According to r²SCAN on HSE06 geometries, Be_Si-B_C in 4H-silicon carbide (4H polytype, charge 0, spin 1/2, on the hexagonal site of Si and the quasi-cubic site of C, about Cs symmetry, nucleus: Si with 3 C at 1.87 to 1.90 Å and 1 B at 1.96 Å, 1.96 Å from the atom with the most spin, mean of 2 alike) (remark: this charge is never the stable one; probably depends on the cell's size) has a net spin on the atom (in its Voronoi cell) of 0.023 electrons.